First-principles data

α-cristobalite SiO2(101) slab bearing 4.9 single silanols (≡Si-OH) per square nanometer of surface, band of the bend of OH bonded to Si (mixed with the motion of the slab's own bonds; the lower in wavenumber of 2 such; one mode per cell) at the reacting site after the step Ru(chd)(CO)3 → Ru(chd)(CO)2* + CO (chd = 1,3-cyclohexadiene), 1.6 nm² cell | r2SCAN+rVV10 (remark: not checked against measurements; the product may have lower forms) | out-of-plane IR intensity per cell: 29 km/mol
β-Si3N4(0001) with 6.0 NH2 and 6.0 NH per nm², band of the antisymmetric N-H stretch of weakly hydrogen-bonded NH2 bonded to Si (4 modes per cell) at the reacting site before the step Ru(chd)(CO)3 → Ru(chd)(CO)2* + CO (chd = 1,3-cyclohexadiene), 1.5 nm² cell | r2SCAN+rVV10 (remark: not checked against measurements) | out-of-plane IR intensity per cell: 15 km/mol
bare Si(001)-2×1, band of the rock of AsH2 bonded to Si (one mode per cell) at the reacting site after the step AsH3(g) → AsH2* + H* (at the two atoms of one dimer (bare Si and bare Ge)), 2.4 nm² cell | r2SCAN+rVV10 (remark: not checked against measurements; the product may have lower forms) | out-of-plane IR intensity per cell: 2.0 km/mol